First-principles data

Crystal & System & Method & Remark & Quadrupole coupling C_Q of ¹⁷O [MHz] & Field-gradient asymmetry η \\
\hline
amorphous-phase InGaZnO$_4$ & O atom (of a hydroxyl; neighbours Ga at 1.90 Å (which has 4 O), In at 2.17 Å (5 O); H at 0.981 Å; 0.98 Å from the defect) at interstitial H (charge +1; as a hydroxyl; nearest metals Ga at 2.5 Å, Ga at 2.6 Å, In at 2.6 Å, Ga at 2.9 Å and Zn at 3.1 Å) & LAK on r²SCAN geometries & such values missed their lab check; a learned potential made the glass & 7.53 & 0.62 \\